Compound, System, Functional, Remark, Lowest principal value of the saddle's elastic dipole less the ground state's orientation average (positive if it expands the crystal) [eV], Middle principal value of the saddle's elastic dipole less the ground state's orientation average (positive if it expands the crystal) [eV], Highest principal value of the saddle's elastic dipole less the ground state's orientation average (positive if it expands the crystal) [eV]
monoclinic HfO2, "interstitial Pd (Pd_{i}) diffusion, path: the lowest for long-range travel within one plane, charge 0", DFT (PBEsol), not checked against measurements, 2.4, 13.4, 24.9